RPBE run on CoAl (Pm-3m), in shear on (112) along [-1-11], other stresses relaxed finished: true stress in shear at 42% strain = 10.9 GPa, true stress in shear at 45.5% strain = 10.5 GPa
RPBE run on PtAl2 (Fm-3m), fluorite-type structure, in shear on (111) along [11-2], other stresses relaxed (remark: past the first instability in r2SCAN) finished: true stress in shear at 17.5% strain = 6.85 GPa, true stress in shear at 21% strain = 7.60 GPa, true stress in shear at 24.5% strain = 8.48 GPa, true stress in shear at 28% strain = 9.42 GPa, true stress in shear at 31.5% strain = 10.3 GPa, true stress in shear at 32.4% strain = 10.2 GPa
DFT (r2SCAN) run on cubic Rh (Fm-3m), in shear on (110) along [1-10], other stresses relaxed (remark: run without spin, though a magnetic state lies lower at the highest stress) finished: true stress in shear at 1.4% strain = 1.78 GPa, true stress in shear at 3.5% strain = 4.39 GPa, true stress in shear at 7% strain = 8.49 GPa, true stress in shear at 10.5% strain = 12.2 GPa, true stress in shear at 14% strain = 15.4 GPa
DFT (r2SCAN) run on cubic Ru (Fm-3m), under a constant hydrostatic pressure of 4 GPa, in shear on (111) along [11-2], other stresses relaxed, stress and strain counted from the hydrostatic state (remark: past the first instability in r2SCAN) finished: true stress in shear at 10.5% strain = 16.1 GPa, true stress in shear at 14% strain = 20.5 GPa, true stress in shear at 17.5% strain = 23.4 GPa, true stress in shear at 21% strain = 24.7 GPa, true stress in shear at 24.5% strain = 23.9 GPa
DFT (r2SCAN) run on InAs (F-43m), under a constant hydrostatic tension of 2 GPa, in shear on (111) along [11-2], other stresses relaxed, stress and strain counted from the hydrostatic state finished: true stress in shear at 21% strain = 3.24 GPa, true stress in shear at 24.5% strain = 3.53 GPa, true stress in shear at 28% strain = 3.77 GPa, true stress in shear at 31.5% strain = 3.96 GPa, true stress in shear at 35% strain = 4.12 GPa, true stress in shear at 38.5% strain = 4.20 GPa
DFT (PBEsol) run on Ge (Fd-3m), ordered substitutional alloy with B occupying 1/16 of the Ge sites, neutral Ge15B cell of symmetry F-43m, in shear on (111) along [11-2], other stresses relaxed finished: true stress in shear at 21% strain = 5.27 GPa, true stress in shear at 24.5% strain = 5.19 GPa, true stress in shear at 28% strain = 5.09 GPa
RPBE run on BN (P63mc), wurtzite structure, in shear on (0001) along [1-100], other stresses relaxed (remark: past the first instability in r2SCAN) finished: true stress in shear at 28% strain = 67.5 GPa, true stress in shear at 28.9% strain = 67.4 GPa
RPBE run on W5Si3 (I4/mcm), W5Si3-type structure, in shear on (110) along [001], other stresses relaxed finished: true stress in shear at 28% strain = -0.71 GPa
DFT (r2SCAN) run on orthorhombic nickel germanide (NiGe) (Pnma), MnP-type structure, axes b < a < c, in shear on (010) along [001], other stresses relaxed finished: true stress in shear at 1.4% strain = 1.15 GPa, true stress in shear at 3.5% strain = 2.74 GPa, true stress in shear at 7% strain = 4.62 GPa, true stress in shear at 8.8% strain = 5.14 GPa, true stress in shear at 9.2% strain = 5.14 GPa, true stress in shear at 9.6% strain = 4.99 GPa
DFT (PBEsol) run on tetragonal CuAl2 intermetallic (I4/mcm), C16 structure, in shear on (110) along [001], other stresses relaxed finished: true stress in shear at 1.4% strain = 0.53 GPa, true stress in shear at 3.5% strain = 1.20 GPa, true stress in shear at 7% strain = 2.02 GPa, true stress in shear at 10.5% strain = 2.82 GPa, true stress in shear at 14% strain = 4.50 GPa, true stress in shear at 17.5% strain = 5.93 GPa
DFT (r2SCAN) run on cubic aluminum arsenide (AlAs) (F-43m), in shear on (001) along [100], other stresses relaxed finished: true stress in shear at 21% strain = 11.7 GPa, true stress in shear at 24.5% strain = 13.0 GPa, true stress in shear at 28% strain = 14.0 GPa, true stress in shear at 31.5% strain = 14.7 GPa, true stress in shear at 35% strain = 14.6 GPa, true stress in shear at 38.5% strain = 2.55 GPa